Within harmonic transition-state theory on rev-vdW-DF2, the reaction Ru(acac)2(CO)2* → Ru(CH3C(O)CHC(CH2)O)(acac)(CO)2* + H* on Ru(0001) precovered with 5.0 CH3 per nm² (1.59 nm² cell, acac: acetylacetonate) (remark: this method missed its lab check on clean surfaces' barriers; any barrier to entering the layer is left out; may be too fast, as any rise to the separated fragments isn't counted) is found to have a log10 of the reaction probability per collision from the gas (300 °C, if the layer doesn't block it) of 0.0.
the decomposition of (CH3)3CNH2* into CH3C(CH2)(CH3)NH2* and H* over Rh(111) with MeCp preadsorbed at 1.9 × 10¹⁴ cm⁻² (surface cell area 1.57 nm²) was studied in harmonic transition-state theory on rev-vdW-DF2 (remark: this method missed its lab check on clean surfaces' barriers; any barrier to entering the layer is left out; may be too fast, as any rise to the separated fragments isn't counted), where its log10 of the reaction probability per collision from the gas (300 °C, if the layer doesn't block it) equals -0.7.
Within harmonic transition-state theory on r2SCAN+rVV10//rev-vdW-DF2, the surface reaction MoO2I2_ads → MoOI2_ads + O_ads on Mo(321) with 5.4 × 10¹⁴ cm⁻² of preadsorbed I (surface cell area 1.11 nm²) (remark: the same calculation in rev-vdW-DF2 missed its lab check on clean surfaces' barriers; the barrier may be far too high, as the path may not begin at the reactant's lowest pose; may be too fast, as any rise to the separated fragments isn't counted) is found to have a log10 of the reaction probability per collision from the gas (300 °C, if the layer doesn't block it) of 0.0.
HCHO* → CH2* + O* on acac-precovered Ir(111) (3.1 acac/nm²) (1.61 nm² cell, acac: acetylacetonate) was studied in harmonic transition-state theory on optB88-vdW//rev-vdW-DF2 (remark: the same calculation in rev-vdW-DF2 missed its lab check on clean surfaces' barriers; the layer has a lower arrangement that the search missed; the barrier may be too high, as the path starts above the reactants' lowest state; the search may have missed a lower arrangement of the layer), where its log10 of the reaction probability per collision from the gas (300 °C, if the layer doesn't block it) equals -11.7.
the dissociation of adsorbed SiH3N(CH3)2 into adsorbed N(CH3)2 and SiH3 on the Ni/Si-terminated NiSi(111) surface bearing 1.9 cyclopentadienyl (Cp) per nm² (surface cell area 1.54 nm²) was studied in harmonic transition-state theory on RPBE//rev-vdW-DF2 (remark: a lower path, on which other bonds change too, may exist; any barrier to entering the layer is left out; may be too fast, as any rise to the separated fragments isn't counted), where its log10 of the reaction probability per collision from the gas (300 °C, if the layer doesn't block it) equals -15.9.
the reaction Ru(Me-amd)2(CO)2* → Ru(Me-amd)(CO)2* + Me-amd* on Al-terminated RuAl(100) precovered with 4.3 C2H5 per nm² (1.61 nm² cell, Me-amd: N,N'-dimethylacetamidinate) was studied in harmonic transition-state theory on RPBE//rev-vdW-DF2 (remark: the barrier may be too high, as the path starts above the reactants' lowest state; only an estimate, as no saddle converged; may be too fast, as any rise to the separated fragments isn't counted), where its log10 of the reaction probability per collision from the gas (300 °C, if the layer doesn't block it) equals -49.3.